DFT results

crystal  space group  system  theory  Nb magnetic moment in the lowest-energy configuration [Bohr magnetons]  ground-state relaxation volume [Å^3]  shortest Nb-C distance in the lowest-energy state [Å]
Ta<sub>2</sub>C  P-3m1, trigonal  niobium diffusion by exchange with a vacancy, Ta-site substitutional–vacancy pair, vacancy also on the Ta site  r2SCAN  0  -2.1  2.20